Calculated properties

According to r²SCAN, the (010) Sc5AsSe5 surface [C2/m, #12] (8.1 Å slab) has a density of states within about 0.2 eV of the Fermi level of 0.320 states/eV per atom.

According to GGA-PBEsol, the (0001) Ag3Sn surface [P6_3/mmc, #194] (4.7 Å slab) (remark: doubtful: the k-mesh, or the interpolation on it, may be too coarse) has a density of states within about 0.2 eV of the Fermi level of 0.457 states/eV per atom.

According to r2SCAN+rVV10, a sheet of Hf2VS6 [R-3, #148] (2 monolayers) has a density of states within about 0.2 eV of the Fermi level of 0.336 states/eV per atom, a spin polarisation near the Fermi level of 98.21 % and a largest spin moment on one atom of 1.177 μB.

At the r²SCAN level, the (010) surface of Ni3AgSn3 [Cm] (4.1 Å film) shows a density of states within about 0.2 eV of the Fermi level of 0.753 states/eV per atom.

According to TM, a (100) film of CrB (thickness of about 9 Å, with substitution of the outermost Cr by W) has a density of states within about 0.2 eV of the Fermi level of 0.571 states/eV per atom.

According to HSEsol, the (110) HfZr4C4N surface [I4/mmm, #139] (7.0 Å slab) has a density of states within about 0.2 eV of the Fermi level of 0.154 states/eV per atom.

At the GGA-PBEsol level, the (100) Ti5AlPb2 surface [I4/mcm, #140] (10.6 Å slab) shows a density of states within about 0.2 eV of the Fermi level of 1.321 states/eV per atom.

According to vdW-DF3-opt1, the (110) ScHfZnIn surface [P4mm, #99] (8.9 Å slab) has a density of states within about 0.2 eV of the Fermi level of 1.010 states/eV per atom.

According to TM, the (010) Hf3Mo2Pd surface [Cmmm, #65] (13.7 Å slab) has a density of states within about 0.2 eV of the Fermi level of 1.003 states/eV per atom.

According to HSE, Rh3In [I4/mmm, #139] has a density of states within about 0.2 eV of the Fermi level of 0.421 states/eV per atom and a mean Fermi velocity of 3.219 10⁵ m/s.

According to DFT-LDA, the (10-10) surface of Y2Ir3Ga [P63/mmc] (14.2 Å film) has a density of states within about 0.2 eV of the Fermi level of 0.621 states/eV per atom.

At the GGA-PBEsol level, the (0001) Mg2PdAl surface [P6_3/mmc, #194] (17.2 Å slab) shows a density of states within about 0.2 eV of the Fermi level of 0.317 states/eV per atom.

According to SOGGA, a sheet of Ta2AgF12 [P-1] (1 layer) has a density of states within about 0.2 eV of the Fermi level of 0.375 states/eV per atom.

At the HSE level, the (001) surface of La3PSe2 [Immm] (12.8 Å film) shows a density of states within about 0.2 eV of the Fermi level of 0.389 states/eV per atom.

At the r²SCAN level, the (001) surface of FeCoNi3 [Cmcm] (6.9 Å film) shows a density of states within about 0.2 eV of the Fermi level of 0.708 states/eV per atom, a spin polarisation near the Fermi level of -61.63 % and a largest spin moment on one atom of 3.264 μB.

At the r²SCAN level, MgAgSn [F-43m, #216] shows a density of states within about 0.2 eV of the Fermi level of 0.346 states/eV per atom and a mean Fermi velocity of 10.21 10⁵ m/s.

At the WC level, Ca2Cu3O5 [Cmmm, #65] shows a density of states within about 0.2 eV of the Fermi level of 0.302 states/eV per atom.

According to rev-vdW-DF2, the (100) orthorhombic WP2 surface (7.9 Å slab) has a density of states within about 0.2 eV of the Fermi level of 0.769 states/eV per atom.

At the GGA-PBEsol level, a (110) film of AgIn5 (about 9 Å thick, with Zn for the outermost In) (remark: doubtful) shows a density of states within about 0.2 eV of the Fermi level of 0.426 states/eV per atom.

At the mBEEF level, the (11-20) CaRhSb2 surface [R3m, #160] (6.4 Å slab) shows a density of states within about 0.2 eV of the Fermi level of 0.483 states/eV per atom.

At the vdW-DF-C09 level, the (010) MgY3Pd2CuAl2 surface [Amm2, #38] (6.2 Å slab) shows a density of states within about 0.2 eV of the Fermi level of 0.749 states/eV per atom.

At the r2SCAN+rVV10 level, the (110) RuPtNiAl3 surface [P4mm, #99] (8.6 Å slab) shows a density of states within about 0.2 eV of the Fermi level of 0.274 states/eV per atom.

According to rev-vdW-DF2, a (110) film of FeSi (thickness of about 14 Å, with substitution of the outermost Fe by Os) has a density of states within about 0.2 eV of the Fermi level of 0.376 states/eV per atom.

At the HSE12 level, the (110) Zr5Ti4Ir4 surface [I4/m, #87] (22.4 Å slab) shows a density of states within about 0.2 eV of the Fermi level of 0.403 states/eV per atom.